| compound | symmetry | theory | result |
|---|---|---|---|
| CaAl2Si2-type BaCd2As2 | P-3m1 | r²SCAN+rVV10 shifted to the HSE06 gap | computed onset energy in excess of the band gap E$_g$ 0.05 eV; photon energy at which the direct absorption coefficient reaches 10 μm⁻¹ 1.95 eV; α$_{direct}$ at λ = 589 nm 12 per μm; limiting efficiency of a 0.5-micrometre-thick solar cell based on the direct absorption spectrum 29.3 % |
| Ni$_4$Y$_3$ | Immm, no. 71 | r2SCAN | width of the energy range where the principal components of Re ε differ in sign 0.00 eV; mean imaginary dielectric constant ε₂ due to interband transitions at wavelengths of 800 to 2500 nm 36 |
| AlCaHSi | P3m1, no. 156 | r²SCAN+SOC | hole-band spin splitting 0.00 meV; valence-band spin-splitting coefficient α 0.05 eV Å; conduction-band spin splitting Δ$_c$ 0.00 meV |
| O$_6$RbSe$_2$Y | Pnma, no. 62 | r2SCAN | minimum selenium–oxygen bond distance d$_{min}$ 1.68 angstrom; minimum yttrium–oxygen bond distance d$_{min}$ 2.23 angstrom; minimum rubidium–oxygen bond distance d$_{min}$ 2.93 angstrom |
| AgBiMg$_2$ | P4/mmm, no. 123 | r2SCAN | electric field gradient V$_{zz}$ at Mg 0.45 ×10²¹ V/m²; Mg-site field-gradient asymmetry parameter 0.00; absolute value of the nuclear quadrupole coupling constant of magnesium 2.16 MHz; highest nuclear quadrupole resonance frequency of magnesium 0.648 MHz; electric field gradient V$_{zz}$ at Ag 5.64 ×10²¹ V/m²; Ag-site field-gradient asymmetry parameter 0.00 |
| SrCa2PbSe4 | P2/m | r²SCAN+rVV10 | computed E$_{gap}$ 2.57 eV |
| Al$_2$Ta$_2$Ti$_3$ | R$\bar{3}$m, no. 166 | r2SCAN | intraband plasma frequency 1.86 eV; Fermi velocity v$_F$ (rms) 1.58 ×10⁵ m/s; interconnect figure of merit ρλ 25.6 ×10⁻¹⁶ Ω m²; plasma frequency along the direction where it is lowest 1.56 eV; ħω_p (max) 1.99 eV; ρ × λ (best axis) 23.5 ×10⁻¹⁶ Ω m² |
| K$_3$O$_6$PuSr$_2$ | C2/m, no. 12 | r²SCAN+U | Bader volume averaged over K sites 19.7 Å³; Bader volume averaged over Sr sites 17.2 Å³; Bader volume averaged over Pu sites 15.1 Å³; Bader volume averaged over O sites 16.8 Å³ |
| Ni$_2$RhTe$_4$ | P$\bar{1}$, no. 2 | r2SCAN | N_3d(E$_F$) of Ni in states/(eV·Ni atom) 0.60; N_4d(E$_F$) of Rh in states/(eV·Rh atom) 0.35; N_5s(E$_F$) of Te in states/(eV·Te atom) 0.025; N_5p(E$_F$) of Te in states/(eV·Te atom) 0.34 |
| marcasite LiO$_2$ | - | r2SCAN | bulk modulus 54 GPa |
| C₁₁H₁₁AgN₂O₃S | No. 2 | r²SCAN+rVV10 | effective mass of holes at 6° to the a-axis 1.3 m_0; hole effective mass m$_h$* at 12° to the [01$\bar{1}$] axis 5.0 m_0; hole effective mass m$_h$* at 15° to the [1$\bar{1}$$\bar{1}$] axis 9.2 m_0 |
| ScRuGa5 | P4/mmm | r2SCAN | average Bader charge of Sc 1.45 e; average Bader charge of Ru -0.98 e; average Bader charge of Ga -0.09 e |